Computed values

Ti4CoCu3 (space group P4mm), Cd substituting for Cu (next to 2 Co, 6 Cu and 6 Ti), 1 in 12 | r²SCAN+SOC (remark: doubtful: it includes the strain energy of another functional's geometry) | substitution energy E_sub 0.56 eV
Fr2LiInCl6 (space group Fm-3m), neutral Fr vacancy, 30-atom cell | vdW-DF2 (remark: doubtful: the moment doesn't fit the electron count, so bands are partly filled on this k-mesh) | net spin magnetisation per cell 0.624 Bohr magnetons | maximum site-projected spin moment 0.075 Bohr magnetons
Au₂K₂Cs(100) surface (space group Cmc2₁, orthorhombic), thickness t = 5.1 Å | DFT-HSE06 | work function φ 1.76 eV
SrCaSn6 (space group R-3m), (10-11) surface, 11.5 Å film | DFT-PBEsol | work function φ 3.36 eV